DFT results

Zr3Se in I-4, (100) surface, 11.0 Å film by r2SCAN+D3(BJ) => surface energy 2.01 J m⁻²
Cs2 K2 Na4 Se3 Te1 in Pm by DFT-HSE06 => computed band-gap energy 2.65 eV
chalcopyrite zinc germanium arsenide by DFT-HSE06 => computed largest eigenvalue gap in the neighborhood of the Fermi level 1.117 eV, computed HOMO-LUMO gap 1.117 eV [measured: band gap = 1.15 eV (chalcopyrite, at Γ)]
Ca1 H1 N1 Sr1 in Imma by DFT (LDA) => V/N 16.8 Å³ per atom
Ag5Bi2O6 in P-31m, Cu substituting for Ag (3-fold site), 1 in 15 by MS1 => DOS within ~0.4 eV of E_F 0.330 states/eV per atom, total magnetization of the cell 0.096 μB, max. atomic spin moment m_s 0.057 μB
Ge2 O3 Se1 in P21 by GW (G0W0 from r2SCAN) => computed band-gap energy 4.69 eV
Pd4 W1(001) in I4/m, 5.7 Å film by DFT-HSE06 => computed band-gap energy 0.00 eV
Be2ZnTe3 in Cc, neutral Be vacancy (site 2 of 2), 36-atom cell, from the pure elements by MACE-MPA-0 (machine-learned potential) => formation enthalpy 1.76 eV
ScTiNi in P-62m, (10-10) surface, 3.6 Å film by DFT-PBEsol => surface energy 2.03 J m⁻²
In2GaSb3 in Cm, neutral Ga vacancy, 30-atom cell by DFT-PBEsol (remark: doubtful) => total magnetization of the cell 0.158 μB, max. atomic spin moment m_s 0.018 μB
As3 In8 Sb5 in P-1, Te_Sb (site 3 of 3), 20% Te by DFT-PBEsol => DOS within ~0.4 eV of E_F 0.495 states/eV per atom
L12 AuCu3 in Pm-3m by DFT-r2SCAN => a 3.734 Å [measured: a = 3.75 Å (L1_2)]
Cu1 Ir1 S2(11-20) in R-3m, 14.3 Å film by DFT-r2SCAN => surface energy 1.06 J m⁻²
rhombohedral perovskite potassium niobate by DFT-HSE06 => computed largest eigenvalue gap in the neighborhood of the Fermi level 3.662 eV, computed HOMO-LUMO gap 3.662 eV
Hf1 N4 O6 Ti5 in Cm, vanadium on the Ti site (site 2 of 5), 1 in 15 by r2SCAN+rVV10 => computed HOMO-LUMO gap 0.658 eV
Mg1 Sc2 Y1 Zn4 in R-3m, La_Y, 14.3% La by DFT-r2SCAN => a 4.715 Å, lattice constant c 24.25 Å, doped-site bond distance d_avg, averaged over the 8 nearest neighbours 3.134 Å, relative change in mean atomic volume 1.025 %